Simulation summary

Ge(100)-(2×1), with one H on each dimer atom, etch step (*Ge)2(*GeH)GeF + F2(g) → (*Ge)(*GeH)GeF2 + *GeF (F2 breaking the Ge-Ge back bond), 1.28 nm² cell by r2SCAN+rVV10 => length of the new Ge-F bond in the product (shorter of two) 1.74 Å, length of the new Ge-F bond in the product (longer of two) 1.81 Å